Simulation summary

Compound & Symmetry & System & Theory & Remark & Result & lab value \\
\hline
BaS$_{3}$Te(210) surface & Pnma, no. 62 & - & r2SCAN & - & surface energy 0.2 J/m2 & - \\
CaN$_{2}$Zr & R$\bar{3}$m, no. 166 & - & derived from a search for surface states (r²SCAN) & - & share of the crystal's semilocal gap that the face keeps 94 % & - \\
Cu$_{2}$S$_{2}$SiTe$_{2}$Zn(110) surface & C2, no. 5 & - & r2SCAN & - & surface energy 0.3 J/m2 & - \\
Pt$_{2}$SSe & P$\bar{4}$m2, no. 115 & - & r2SCAN & - & volume 20 Å³/atom & - \\
Bi$_{15}$O$_{48}$RuY$_{16}$ & P1, no. 1 & - & HSE06 & - & calculated band gap 2.4 eV & - \\
Dy$_{2}$PtSi$_{3}$ & Fmmm, no. 69 & - & r2SCAN & - & volume 19 Å³/atom & - \\
Pd$_{3}$Ta$_{3}$Te$_{14}$ & P2$_{1}$/m, no. 11 & V$_{Te}^{×}$ defect, tellurium-rich environment & r²SCAN+rVV10 & - & formation energy 1.2 eV & - \\
CuSrTe$_{3}$Y & Pnma, no. 62 & - & r²SCAN+rVV10 & - & bulk modulus 43 GPa & - \\
CrSn15O32 & Fmmm & - & B3LYP & - & volume 12 Å³/atom & - \\
NiV2O6 & C2/m & (001) surface, on: anion & r²SCAN+U & - & adsorption energy of H on an anion -0.42 eV & - \\
Ba$_{3}$Fe$_{2}$O$_{6}$ & I4/mmm, no. 139 & - & HSE06 & - & calculated least direct gap 3.18 eV & - \\
α-AlLiO$_{2}$ & - & treated as non-magnetic & r2SCAN & - & formation energy -3.0 eV/atom & AlLiO2 (γ, P41212): formation enthalpy = -1188.7 kJ/mol (298.15 K, solution calorimetry) \\
RbSe$_{8}$V$_{5}$ & C2/m, no. 12 & - & r²SCAN+rVV10 & the magnetic order is undecided & largest atomic moment 1.83 μB; magnetisation 0.08 T; size of the spin polarisation at Fermi level 79 %; lead of parallel spins over the best other order -6 meV per magnetic atom & - \\
Sc23MoSe24S24 & P1 & - & r2SCAN & - & bulk modulus 55 GPa & - \\
InLa$_{5}$Se$_{4}$(310) surface & I4/m, no. 87 & - & PBEsol & - & work function 3.0 eV & - \\
K2NiF4-type HfO$_{4}$Sr$_{2}$ & - & - & r2SCAN & - & density 6.51 g/cm³; energy above competing phases 25 meV/atom; cohesive energy 6.48 eV/atom & - \\
Ga4As3N & P-43m & (110) surface & RPBE & - & adsorption energy of H by RPBE -0.42 eV & - \\
Be$_{2}$P$_{4}$SiSn & I$\bar{4}$, no. 82 & Ni$_{i}$ defect & the study of a defect in HSE06 (with r²SCAN's lattice and size correction) & - & defect's donor level by HSE06, below the conduction-band bottom 1.19 eV; defect's deepest level by HSE06, from the nearer band edge 0.44 eV & - \\
Mg$_{6}$NiO$_{8}$ & Fm$\bar{3}$m, no. 225 & - & r²SCAN+U & - & density 3.82 g/cm³; energy above competing phases -15 meV/atom & - \\
Zr3TiO8 & I-42m & - & HSE06 & - & calculated band gap 5.2 eV & - \\
SrCu2Sb2 & P4/nmm & - & r2SCAN & - & density 6.79 g/cm³; energy above competing phases -2 meV/atom; cohesive energy 3.44 eV/atom; states at Fermi level 0.29 per eV per atom & - \\
Al$_{2}$BaSi$_{2}$ & I4/mmm, no. 139 & - & r2SCAN & - & density 3.57 g/cm³; energy above competing phases 10 meV/atom; cohesive energy 4.07 eV/atom; states at Fermi level 0.19 per eV per atom & - \\
Pd$_{4}$Y$_{3}$(41$\bar{5}$0) surface & R$\bar{3}$, no. 148 & - & r2SCAN & - & work function 3.4 eV & - \\
Co$_{4}$GaMn$_{3}$ & I4/mmm, no. 139 & - & r2SCAN & - & largest atomic moment 3.16 μB; magnetisation 1.79 T & - \\
GeI$_{3}$Tl & Pnma, no. 62 & - & G0W0 with spin-orbit coupling & - & calculated band gap 2.7 eV & - \\
Cu$_{2}$GaTe$_{3}$(010) surface & Cc, no. 9 & - & r²SCAN+rVV10 & - & surface energy 0.6 J/m2 & - \\
Ag$_{2}$F$_{6}$Si & P$\bar{3}$m1, no. 164 & - & HSE06 & - & calculated least direct gap 4.73 eV & - \\
Cd$_4$Te$_2$SeS & I-42m & - & HSE06 with spin-orbit coupling & - & excess of the least direct gap over the band gap by HSE06 with spin-orbit coupling 0.00 eV; narrowing of HSE06's band gap by spin-orbit coupling 0.24 eV & - \\
IrN$_{16}$Nb$_{15}$ & Fmm2, no. 42 & treated as non-magnetic & r2SCAN & - & volume 11 Å³/atom & - \\
Sr2CaAlO4F & Ima2 & - & DD-r²SCANH with spin-orbit coupling & - & calculated band gap 7.9 eV & - \\
SSb$_{2}$Te$_{2}$(0001) surface & R$\bar{3}$m, no. 166 & - & r²SCAN+rVV10 & - & surface energy 0.2 J/m2 & - \\
Al$_{3}$La$_{2}$Pt$_{4}$ & Cmce, no. 64 & - & r2SCAN & - & shear modulus 40 GPa; Young's modulus 109 GPa & - \\